First-principles data

| crystal | theory | ΔE‡(O2 dissociation) [eV] | O2 adsorption energy (dissociative) [eV] | WF before O2 adsorption [eV] |
|---|---|---|---|---|
| O2/Mo(110) with 3/8 ML coadsorbed oxygen (beside the pair) | BEEF-vdW (VASP, free layers: 2, k points: 12, layers: 4) | 0.00 | -6.65 | 5.23 |